DFT results

[r2SCAN on HSE06 geometries] theta-Al₂O₃ [C2/m], Hf–Hf defect pair (Hf(Al)–Hf(Al)), charge +1, spin 1/2, on the Al site with 6 O at a mean 1.93 Å and the Al site with 6 O at a mean 1.93 Å, about Cs symmetry, nucleus: O with 2 Al at 1.79 to 1.94 Å and 2 Hf at 2.15 to 2.16 Å, 2.15 Å from the atom with the most spin (remark: in a test radical the isotropic part was over 25% off the all-electron value): isotropic ¹⁷O hyperfine coupling a = -3.64 MHz, axial ¹⁷O hyperfine coupling b (A∥ = a + 2b) = -4.45 MHz
[a collision-limit estimate on PBE0-D3(BJ)] the gas-phase reaction InF3(py) → InF3 + pyridine, py: pyridine (remark: not checked against measurements): log10 of an upper bound on the high-pressure rate constant in s⁻¹ (200 °C) = 1.1, log10 of an upper bound on the high-pressure rate constant in s⁻¹ (300 °C) = 4.0, log10 of an upper bound on the high-pressure rate constant in s⁻¹ (400 °C) = 6.0
[LDA + Kubo-Greenwood on PBEsol geometries] Ru₆₅Mo₃₅ (amorphous), melt-quenched, atoms at rest (remark: the same calculation in r2SCAN missed its lab check on glasses; a learned potential made the glass): residual resistivity = 96.7 μΩ cm
[r2SCAN with HSE06 band edges + a hydrogenic model with r2SCAN's band mass] Al₈SbAs₇ [F4̄3m], Te on the Sb site, an ordered alloy, in the growth that favours it most, with chemical potentials relative to the elements of -0.92 eV for Te and -0.52 eV for Sb (remark: not checked against measurements): formation energy with Fermi level at valence band top (charge 0) = 0.60 eV
[optB88-vdW//rev-vdW-DF2] reaction AlCl₃* → AlCl₂* + Cl* on Al/Sc-terminated Al₃Sc(111) precovered with 3.0 (Cp) per nm², 2.03 nm² cell (remark: the same calculation in rev-vdW-DF2 missed its lab check on clean surfaces' barriers; the saddle has no imaginary mode on a rigid slab; the surface itself rearranges; may include a further rebuilding of the surface; the clean surface's cell may differ in width): energy of the transition state less that on the clean surface, both relative to the gas = 0.55 eV
[r²SCAN] SiC [F4̄3m], interstitial B at the C core of the 90° Shockley partial, Burgers vector 1/6⟨112⟩, line along ⟨110⟩, glide plane (111), core structure: glide set, with the double-period reconstruction, one defect per 12.3 Å of line: distance from B to its nearest atom (at the core, charge +1) = 1.40 Å, Löwdin charge of B (at the core, charge +1) = 0.21 e, distance of its best site from the core's centre (charge +1) = 1.3 Å, excess Voronoi volume of its best site in the clean core (charge +1) = -1.4 %
[HSE06 on r2SCAN geometries] amorphous Ga-Zn oxide (Ga:Zn = 5:1), Ga atom (with a share of the trapped electrons; neighbours O at 1.89, 1.90, 1.95 and 2.10 Å; nearest metal Ga at 2.38 Å; 1.45 Å from the defect) at an O vacancy with one H 3.9 Å away (charge -1; as H on metal; the missing O was bonded to 2 Ga and 2 Zn; the metals nearest to the vacant site are Ga at 1.4 Å, Ga at 1.7 Å, Ga at 2.1 Å, Ga at 3.0 Å and Ga at 3.6 Å) (remark: such values missed their lab check; a learned potential made the glass; metals trap two of the electrons; the sign means little, as η is near 1): quadrupole coupling C_Q of ⁷¹Ga = -13.3 MHz, field-gradient asymmetry η = 0.91
[HSE06] wurtzite AlN, Ge–N defect pair (Ge(Al)–Nᵢ), charge -1, spin 1/2, about Cs symmetry, nucleus: N with 4 Al at 1.87 to 1.90 Å, 3.24 Å from the atom with the most spin (remark: this charge is never the stable one): isotropic ¹⁴N hyperfine coupling a = 9.70 MHz, axial ¹⁴N hyperfine coupling b (A∥ = a + 2b) = 1.13 MHz, quadrupole coupling eQVzz/h of ¹⁴N = -0.17 MHz, field-gradient asymmetry η = 0.18, net spin on the atom (in its Voronoi cell) = 0.028 electrons, net s spin on the atom (in its PAW sphere) = 0.003 electrons
[optB88-vdW//rev-vdW-DF2] atomic Cl adsorbed on Si-terminated CoSi2(111) precovered with 0.7 iPr-dad per nm², 1.49 nm² cell, iPr-dad: 1,4-diisopropyl-1,4-diazabutadiene (remark: the same calculation in rev-vdW-DF2 missed its lab check on clean surfaces; the clean surface's cell may differ in width): change in adsorption energy from the clean surface (positive if weaker) = -0.13 eV
[TASK on r2SCAN geometries] Si₃Ge (P-4m2) doped with boron to 3.8×10²⁰ cm⁻³ (1.04% of the silicon sites), ordered alloy, periodic array of neutral dopants, site beside 4 Si, at the undoped r2SCAN lattice, site symmetry -42m, no spin-orbit coupling (remark: not checked against measurements; another form is close in energy, and other methods may prefer it): shift of the valence band edge on doping (aligned at the host's cores) = 0.048 eV, spectral weight kept by the valence band edge = 99 %, share of the valence band edge on B = 1.1 %, shift of the conduction band edge on doping (aligned at the host's cores) = 0.016 eV, spectral weight kept by the conduction band edge = 100 %, share of the conduction band edge on B = 0.0 %
[r2SCAN+rVV10//rev-vdW-DF2] reaction SiH₃N(CH₃)₂* → N(CH₃)₂* + SiH₃* on Mo/Si-terminated tetragonal MoSi₂(110) (remark: the same calculation in rev-vdW-DF2 missed its lab check): activation barrier from the adsorbed reactant = 0.91 eV, energy of the transition state relative to the gas-phase reactant = -0.99 eV
[LDA + Landauer transport] Co-decorated Σ9 [11̄0] (221) symmetrical tilt GB in CsCl-type NiAl (Co on Al sites), 4.06 solute atoms per nm² (remark: the same calculation in r2SCAN missed its lab check on pure metals' clean boundaries; a lower structure may exist; the functionals differ widely on the added resistance; what a magnetic solute adds depends strongly on the functional; may not be converged): specific resistance added to the clean boundary's = 0.050 fΩ m², specific resistance = 1.09 fΩ m², mean electron reflection probability = 53.8 %, Landauer conductance per area = 0.4927 ×10¹⁵ S/m²